| Compound | Space group | Case | Theory | Result |
|---|---|---|---|---|
| ErHgGa | P6_3mc | - | r2SCAN, harmonic | frequency of the lowest-lying optic mode at the Brillouin-zone centre (r²SCAN, imaginary taken as negative) 73 cm^-1; highest zone-centre mode frequency from r²SCAN, neglecting LO–TO splitting 183 cm^-1; lowest phonon frequency at cell-doubling wave vectors from r2SCAN (negative values denote imaginary modes) 45 cm^-1; frequency of the leading phonon instability in r²SCAN (negative, 0 if no mode is unstable) 0 cm^-1; highest frequency in the r²SCAN phonon dispersion 191 cm^-1; ⟨ω_ph⟩ (r2SCAN) 111 cm^-1 |
| TmRhTe | F-43m | element: Te | r2SCAN+rVV10, harmonic | frequency of the lowest-lying optic mode at the Brillouin-zone centre (r²SCAN, imaginary taken as negative) 148 cm^-1; highest zone-centre mode frequency from r²SCAN, neglecting LO–TO splitting 159 cm^-1; lowest phonon frequency at cell-doubling wave vectors from r2SCAN (negative values denote imaginary modes) 80 cm^-1; frequency of the leading phonon instability in r²SCAN (negative, 0 if no mode is unstable) 0 cm^-1; highest frequency in the r²SCAN phonon dispersion 184 cm^-1; ⟨ω_ph⟩ (r2SCAN) 129 cm^-1 |
| LuY(BO3)2 | R-3 | - | r2SCAN, harmonic | frequency of the lowest-lying optic mode at the Brillouin-zone centre (r²SCAN, imaginary taken as negative) 109 cm^-1; highest zone-centre mode frequency from r²SCAN, neglecting LO–TO splitting 1246 cm^-1; lowest phonon frequency at cell-doubling wave vectors from r2SCAN (negative values denote imaginary modes) 39 cm^-1; frequency of the leading phonon instability in r²SCAN (negative, 0 if no mode is unstable) 0 cm^-1; highest frequency in the r²SCAN phonon dispersion 1374 cm^-1; ⟨ω_ph⟩ (r2SCAN) 503 cm^-1 |
| SrYMgFeO6 | Pc | - | harmonic phonons (r2SCAN, with PBEsol+U's Born charges) | frequency of the lowest-lying optic mode at the Brillouin-zone centre (r²SCAN, imaginary taken as negative) 97 cm^-1; highest zone-centre mode frequency from r²SCAN, neglecting LO–TO splitting 709 cm^-1; lowest phonon frequency at cell-doubling wave vectors from r2SCAN (negative values denote imaginary modes) 80 cm^-1; frequency of the leading phonon instability in r²SCAN (negative, 0 if no mode is unstable) 0 cm^-1; highest frequency in the r²SCAN phonon dispersion 714 cm^-1; ⟨ω_ph⟩ (r2SCAN) 353 cm^-1 |
| NaF3 | P-3c1 | - | r2SCAN, harmonic | frequency of the lowest-lying optic mode at the Brillouin-zone centre (r²SCAN, imaginary taken as negative) -25 cm^-1; highest zone-centre mode frequency from r²SCAN, neglecting LO–TO splitting 596 cm^-1; lowest phonon frequency at cell-doubling wave vectors from r2SCAN (negative values denote imaginary modes) 37 cm^-1; frequency of the leading phonon instability in r²SCAN (negative, 0 if no mode is unstable) -25 cm^-1; highest frequency in the r²SCAN phonon dispersion 620 cm^-1 |
| AgHgCdInS4 | I-4 | - | r2SCAN+rVV10, harmonic | frequency of the lowest-lying optic mode at the Brillouin-zone centre (r²SCAN, imaginary taken as negative) 28 cm^-1; highest zone-centre mode frequency from r²SCAN, neglecting LO–TO splitting 315 cm^-1; lowest phonon frequency at cell-doubling wave vectors from r2SCAN (negative values denote imaginary modes) 23 cm^-1; frequency of the leading phonon instability in r²SCAN (negative, 0 if no mode is unstable) 0 cm^-1; highest frequency in the r²SCAN phonon dispersion 332 cm^-1; ⟨ω_ph⟩ (r2SCAN) 168 cm^-1 |
| Na2N | Immm | - | r2SCAN+rVV10, harmonic | frequency of the lowest-lying optic mode at the Brillouin-zone centre (r²SCAN, imaginary taken as negative) -103 cm^-1; highest zone-centre mode frequency from r²SCAN, neglecting LO–TO splitting 2155 cm^-1; lowest phonon frequency at cell-doubling wave vectors from r2SCAN (negative values denote imaginary modes) -244 cm^-1; largest imaginary phonon frequency from dispersion-corrected r2SCAN (given as negative, 0 if none) -244 cm^-1; highest frequency in the r²SCAN phonon dispersion 2155 cm^-1 |
| Ba3Sr3Au4Al4O10 | R3 | element: Au | r2SCAN, harmonic | frequency of the lowest-lying optic mode at the Brillouin-zone centre (r²SCAN, imaginary taken as negative) 39 cm^-1; highest zone-centre mode frequency from r²SCAN, neglecting LO–TO splitting 820 cm^-1; lowest phonon frequency at cell-doubling wave vectors from r2SCAN (negative values denote imaginary modes) 19 cm^-1; frequency of the leading phonon instability in r²SCAN (negative, 0 if no mode is unstable) 0 cm^-1; highest frequency in the r²SCAN phonon dispersion 822 cm^-1; ⟨ω_ph⟩ (r2SCAN) 289 cm^-1 |